## Ta5Re2Pd [P4/mmm], (100) surface
r2SCAN results
surface formation energy: 2.76 J/m2

## (210) BiRuS surface [P2₁3, #198]
r2SCAN results
surface formation energy: 0.69 J/m2

## (001) LiAlF₄ surface [P2₁/c, #14]
r2SCAN results
surface formation energy: 0.66 J/m2

## Ga2SbAs [I-42d], (102) surface
r²SCAN+rVV10 results
surface formation energy: 0.75 J/m2

## (112̄2) MnCr₂N₃ surface [P6₃22, #182]
r2SCAN results
surface formation energy: 2.01 J/m2

## NbS [P4/nmm], (113) surface
r²SCAN+rVV10 results
remark: perhaps lowered by a distortion
surface formation energy: 0.64 J/m2

## (101̄2) Sc₂Co₃Ga surface [P6₃/mmc, #194]
r2SCAN results
surface formation energy: 1.99 J/m2

## CdBe4Te5 [P21], (102) surface
r²SCAN+rVV10 results
surface formation energy: 0.46 J/m2

## (100) Cu₂SiO₃ surface [C2/c, #15]
r2SCAN results
surface formation energy: 0.54 J/m2

## (210) Ir₂HfIn surface [Fm3̄m, #225]
PBEsol results
surface formation energy: 1.87 J/m2

## LiMnSe2 [I-42d], (112) surface
r2SCAN results
surface formation energy: 0.42 J/m2

## (0001) Tl₂ThTe₃ surface [P6₃/mcm, #193]
r²SCAN+rVV10 results
surface formation energy: 0.29 J/m2

## (011̄1) Ba₂₄Rh(BO₃)₈P₇ surface [P3̄m1, #164]
r2SCAN results
surface formation energy: 0.66 J/m2

## (3̄11) Ti₄N₅ surface [P1̄, #2]
r2SCAN results
surface formation energy: 1.28 J/m2

## (001) Ag₁₅Cd₈ZnGe₇BSe₃₂ surface [P1, #1]
PBEsol results
surface formation energy: 0.27 J/m2

## (011) NaGaGeO₄ surface [Pna2₁, #33]
r2SCAN results
surface formation energy: 0.94 J/m2

## (100) CuVS₃ surface [C222₁, #20]
r2SCAN results
surface formation energy: 0.05 J/m2

## La3CSb [Pm-3m], (111) surface
r²SCAN+rVV10 results
remark: perhaps lowered by a distortion
surface formation energy: 0.89 J/m2

## (010) chalcostibite CuSbS₂ surface
r²SCAN+rVV10 results
surface formation energy: 0.44 J/m2

## (331̄) Ag₃PbZn₂O₆ surface [C2/m, #12]
r2SCAN results
surface formation energy: 0.86 J/m2

## (031) Li₃Ti₃Ta₅Ir₈Si₈ surface [Pmm2, #25]
r2SCAN results
remark: may be polar
surface formation energy: 2.35 J/m2

## (100) CaBi₂O₄ surface [P4₂/mbc, #135]
r2SCAN results
surface formation energy: 0.55 J/m2

## NiPt2Si6 [Immm], (101) surface, no spin
r2SCAN results
surface formation energy: 0.88 J/m2

## K2GaAlSe4 [I-42m], (301) surface
r2SCAN results
surface formation energy: 0.31 J/m2

## FeAs2O4 [P42/mbc], (100) surface
r²SCAN+U+rVV10 results
surface formation energy: 0.61 J/m2

## (111) Cd₆Te₅S surface [P4̄2₁m, #113]
r²SCAN+rVV10 results
remark: may be polar
surface formation energy: 0.50 J/m2

## (100) La₃BC₂O surface [Cmcm, #63]
r2SCAN results
surface formation energy: 0.83 J/m2

## (101̄4) Li₄BaAs₂ surface [R3̄m, #166]
r²SCAN+rVV10 results
surface formation energy: 0.73 J/m2

## InCl [I-42m], (114) surface
r²SCAN+rVV10 results
surface formation energy: 0.23 J/m2

## (211) Si₂BP surface [I4̄2d, #122]
r2SCAN results
remark: may be polar
surface formation energy: 1.80 J/m2

## (211) Zn₃In₆P₈ surface [I4̄m2, #119]
r²SCAN+rVV10 results
surface formation energy: 0.88 J/m2

## (112̄0) Ti₄Mo₃Co surface [R3̄m, #166]
r2SCAN results
surface formation energy: 2.30 J/m2